DFT results

Formula & Symmetry & System & Theory & Remark & Result \\
\hline
a-InZnO (In:Zn = 1:5) & - & O atom (bonded to 4 Zn; 3.78 Å from the defect) at an O vacancy holding one H (charge -1; as H on metal; the missing O was bonded to 1 In and 3 Zn; nearest metals Zn at 1.8 Å, Zn at 2.0 Å, Zn at 2.2 Å, In at 2.7 Å and Zn at 3.0 Å) & r2SCAN & not checked against measurements; a learned potential made the glass; it may ionize in a larger cell; metals trap two of the electrons, and in HSE06 such forms are almost never as stable as charge +1; includes a lasting rearrangement of the glass; without the cell's charged background, about 0.2 eV higher per unit of positive charge; with the core hole its sign may differ & initial-state O 1s binding-energy shift (relative to its element's mean in the defect-free film) -0.51 eV; initial-state O 1s binding-energy shift (relative to the same atom without the defect) -0.37 eV \\
zinc-blende Si₀.₅Ge₀.₅ & - & vacancy–O defect pair (v(Ge)–Oᵢ), an ordered alloy, net spin 0 μB at charge 0 and 1 μB at charge -1, in a metastable form at charge -1 & r2SCAN & such energies were too low in their lab check & vertical emission energy if radiative (electron capture at charge 0) 0.22 eV; vertical photoionization energy (electron release from charge -1) 0.45 eV; vertical emission energy if radiative (hole capture at charge -1) 0.32 eV; vertical photoionization energy (hole release from charge 0) 0.55 eV \\
amorphous HfO2 with 6.7 OH per nm² & - & band of the bend of OH bonded to two Hf (the 4th highest in wavenumber of 5 such; one mode per cell) at the reacting site before the step O-H* + MoO2Cl2 → O-MoO2Cl* + HCl, 1.2 nm² cell & PBEsol & such values missed their lab check in r2SCAN+rVV10; one small patch, and a learned potential made the glass & harmonic wavenumber 745 cm-1 \\
4H-SiC & P6₃mc & As–Sc defect pair (As(Si)–Sc(Si)), 4H polytype, charge +1, spin 1/2, on the hexagonal site of Si and the quasi-cubic site of Si, about Cs symmetry, nucleus: C with 3 Si at 1.86 to 1.88 Å and 1 Sc at 2.16 Å, with the most spin & HSE06 & - & principal ¹³C hyperfine value (smallest in size) 8.28 MHz; principal ¹³C hyperfine value (middle in size) 8.35 MHz; principal ¹³C hyperfine value (largest in size) 172 MHz; core-polarization part of the isotropic ¹³C hyperfine coupling -62.9 MHz \\
a-In–Ga–Zn–O with cation ratio In:Ga:Zn = 3:1:1 & - & O atom (neighbours Zn at 1.91 Å (which has 4 O), Zn at 2.04 Å (5 O), In at 2.11 Å (5 O), In at 2.24 Å (6 O)), defect-free, quenched sample 8 & r2SCAN ΔSCF & not checked against measurements; a learned potential made the glass & core-level O 1s binding-energy shift (relative to its element's mean in the defect-free film) -0.32 eV \\
reaction H2* + Cl* → HCl* + H* on Al-terminated Al3Ta(110) precovered with 8.6 Cl per nm² & - & 1.4 nm² cell & optB88-vdW//rev-vdW-DF2 & the same calculation in rev-vdW-DF2 missed its lab check on clean surfaces' barriers; the layer has a lower arrangement that the search missed; the surface itself rearranges; may include a further rebuilding of the surface & energy of the transition state less that on the clean surface, both relative to the gas 1.05 eV \\
halite-type ZnO with manganese replacing 4.17% of the host cations & - & stress-free, one quasi-random Zn46Mn2O48 cell & r2SCAN & the same calculation in r2SCAN+rVV10 missed its lab check & energy relative to the wurtzite phase 197.5 meV per formula unit \\
zincite (ZnO) & - & substitutional Br on the O site (Br(O)), charge +1, no free-carrier scattering, 1e20 defects/cm³ & HSE06 (partly with r2SCAN force constants) + T-matrix and Boltzmann transport & the same calculation in r2SCAN missed its lab check on dopants that give free carriers; the longest shear waves are probably too slow & mean phonon-defect scattering rate from the mass change alone (0.5 THz) 0.010 ns⁻¹; mean phonon-defect scattering rate from the mass change alone (1 THz) 0.16 ns⁻¹ \\
wurtzite AlN & P6₃mc & substitutional Ni on the Al site (Ni(Al)), charge -2, spin 1/2, about Cs symmetry, nucleus: N with 3 Al at 1.81 to 1.83 Å and 1 Ni at 2.07 Å, 2.07 Å from the atom with the most spin, mean of 2 alike & PBEsol on HSE06 geometries & the sign means little, as η is near 1 & quadrupole coupling eQVzz/h of ¹⁴N 0.63 MHz \\
Al3Sc & Pm-3m & Cd migration by the vacancy mechanism, on Al's site, paired with a vacancy of Al, rich limits set by the pure elements or spontaneous vacancies, ignoring other compounds & r2SCAN & this method missed its lab check; diffusion in real samples may be far faster & activation energy of diffusion with equilibrium vacancies (Al-rich) 2.56 eV; activation energy of diffusion with equilibrium vacancies (Sc-rich) 1.91 eV \\
O-vacancy defect near the interface between HfO₂ and Ge(001) & - & 0.4 Å into the amorphous HfO2 from interface 1, the upper (001) face of Ge against HfO2, at a site bonded to 2 Ge + 1 Hf & HSE06 & one site in one model; one charge is only metastable; a nearby site is lower; a lower state of another sort isn't counted; includes a wider rearrangement of the stack; a lower structure may be missing; a broken-symmetry spin state; this method missed its lab check & transition level above valence band of Ge (+2/0) -0.15 eV; transition level below conduction band of Ge (+2/0) 0.82 eV; transition level above valence band of amorphous HfO2 (+2/0) 1.74 eV; transition level below conduction band of amorphous HfO2 (+2/0) 3.82 eV \\
reaction HF* → F* + H* on Al/Cu-terminated η2-CuAl(001) (axes b < c < a) & - & - & RPBE//rev-vdW-DF2 & not checked against measurements & reaction energy (each species adsorbed separately) -1.69 eV \\
rutile (TiO₂) & - & substitutional Fe on the Ti site (Fe(Ti)), net spin 4 μB at charge 0 and 5 μB at charge -1 & r2SCAN + one-dimensional multiphonon theory with HSE06 coupling & the carrier changes its orbital on the way; depends on the cell's size; from an extrapolated curve; such values missed their lab check badly, and real capture can be far faster & direct multiphonon capture cross-section at 300 K (electron capture at charge 0) 1.5e-18 cm² \\
H-terminated Si(100)-(2×1) (one H per dimer atom) & - & band of the skeletal bend at Mo bonded to three N and Si (mixed with the motion of the slab's own bonds; the lower in wavenumber of 2 such; one mode per cell) at the reacting site after the step Si-H* + Mo(NtBu)2(NMe2)2 → Si-Mo(NtBu)2(NMe2)* + HNMe2, 1.2 nm² cell & rev-vdW-DF2 & the product may have lower forms; less sure, as it couples to atoms that were held & harmonic wavenumber 308 cm-1 \\
OH-terminated α-cristobalite SiO₂(101) with 4.9 single Si-OH groups per nm² & - & band of the Si-O stretch of OH bonded to Si (mixed with the bend of OH bonded to Si; motion of the slab's own bonds; 9 modes per cell) at the reacting site before the step O-H* + Hf(OiPr)4 → O-Hf(OiPr)3* + iPrOH, 1.6 nm² cell & rev-vdW-DF2 & not checked against measurements & infrared intensity (per cell, field normal to the surface) 610 km/mol \\
BSG oxide with a 4:15 B-to-Si atomic ratio (simulation cell Si₃₀B₈O₇₂) & - & reaction Si-O + NH3 → Si-NH2 + H-O of one molecule with one Si-O bond, at one 1.61 Å bond picked as typical, with the attacked Si bonded to 4 O, and the leaving O to 2 Si at an angle of 148° to the bond & r2SCAN on r2SCAN+rVV10 geometries & barely checked against measurements; the glass is a bond-switching model; probably about 0.2 eV too low, to judge by coupled cluster on molecules & transition-state energy (relative to the free gas and the empty glass) 1.68 eV; activation barrier (from the molecule's lowest state beside the bond) 1.92 eV \\
reaction Rh(acac)(cod)* → Rh(CH3C(O)CHC(CH2)O)(cod)* + H* on Rh(211) precovered with 7.9 NH per nm² & - & 1.78 nm² cell, acac: acetylacetonate, cod: 1,5-cyclooctadiene & optB88-vdW//rev-vdW-DF2 & the same calculation in rev-vdW-DF2 missed its lab check on clean surfaces' barriers; any barrier to entering the layer is left out & energy of the transition state relative to the gas-phase reactant -0.44 eV \\
amorphous TiSi2O6 & - & one Xe atom, at one cell's lowest site, centred 3.02 Å from the nearest atom of the undisturbed glass, closest contact Xe to O 3.22 Å & r2SCAN on r2SCAN+rVV10 geometries & not checked against measurements; a learned potential made the glass & solution energy (from the free gas, negative if bound) 0.19 eV \\
Si2H6 adsorbed on Mo(321) precovered with 5.4 I per nm² & - & 1.11 nm² cell & RPBE//rev-vdW-DF2 & the same calculation in rev-vdW-DF2 missed its lab check on clean surfaces; the layer rearranges into a higher form than its reference, and a lower one may exist; an adsorbed state may be short-lived; it may split as it lands & adsorption energy (negative if bound) 0.45 eV; change in adsorption energy from the clean surface (positive if weaker) 2.32 eV \\
CH3CH2I adsorbed on Ru(0001) precovered with 9.8 O per nm² & - & 1.02 nm² cell & rev-vdW-DF2 & this method missed its lab check on clean surfaces & adsorption energy (negative if bound) -1.23 eV; change in adsorption energy from the clean surface (positive if weaker) 0.20 eV \\
ordered Mg₀.₇₅Cd₀.₂₅Te & P4̄3m & substitutional C on the Mg site (C(Mg)), an ordered alloy & r2SCAN+rVV10 with HSE06 band edges & spin-orbit coupling matters here, and is left out; a charge may not be stable; the host's gap may be too narrow & transition level above valence band (0/-1) 2.23 eV; transition level below conduction band (0/-1) 0.52 eV; transition level above valence band (-1/-2) 2.35 eV; transition level below conduction band (-1/-2) 0.41 eV \\
β-Si₃N₄(0001) with 6.0 NH₂/nm² and 6.0 NH/nm² & - & band of the antisymmetric N-H stretch of weakly hydrogen-bonded NH2 bonded to Si (one mode per cell) at the reacting site after the step N-H* + Si(nPr)(OMe)3 → N-Si(nPr)(OMe)2* + MeOH, 1.5 nm² cell & r2SCAN+rVV10 & not checked against measurements; the product may have lower forms & infrared intensity (per cell, field normal to the surface) 6.4 km/mol \\
monoclinic ZrO2 & P21/c & Li on Zr's site, charge -2, spin 1/2, about C1 symmetry, nucleus: Zr with 7 O at 2.03 to 2.25 Å, 2.17 Å from the atom with the most spin & DD-PBE0 on HSE06 geometries & this charge is never the stable one; the isotropic part is numerically unsure by about 3 MHz; the isotropic part lacks core polarization & isotropic ⁹¹Zr hyperfine coupling a 11.6 MHz \\
ordered Ga₀.₇₅Al₀.₂₅P & P4̄3m & substitutional H on the P site (H(P)), an ordered alloy, with the pure elements as reservoirs & rev-vdW-DF2 with HSE06 band edges & not checked against measurements & formation energy with Fermi level in mid gap 3.06 eV; most stable charge with Fermi level in mid gap 0.00 e \\